## Ca3SeTe2 (P-3m1)
SevenNet-0 (machine-learned potential) results
elastic constant C$_{44}$: 24.20 GPa
Poisson's ratio from the Hill-averaged bulk and shear moduli: 0.285
longitudinal sound speed in the polycrystalline material: 4.136 km/s
transverse elastic wave velocity in the polycrystal: 2.268 km/s
Debye temperature from elastic wave velocities: 240.2 K

## intermetallic LiNbIrIn (F-43m)
DFT-r2SCAN results
elastic constant C$_{44}$: 98.87 GPa
Poisson's ratio from the Hill-averaged bulk and shear moduli: 0.306
longitudinal sound speed in the polycrystalline material: 5.006 km/s
transverse elastic wave velocity in the polycrystal: 2.648 km/s
Debye temperature from elastic wave velocities: 350.8 K

## intermetallic Fe$_{4}$CoAl$_{5}$ (P4/mmm)
MACE-MPA-0 (machine-learned potential) results
elastic constant C$_{44}$: 144.0 GPa
Poisson's ratio from the Hill-averaged bulk and shear moduli: 0.232
longitudinal sound speed in the polycrystalline material: 6.977 km/s
transverse elastic wave velocity in the polycrystal: 4.124 km/s
Debye temperature from elastic wave velocities: 600.6 K

## ordered Ba$_{0.5}$Sr$_{0.5}$Zn (R3m)
WC results
elastic constant C$_{44}$: -0.21 GPa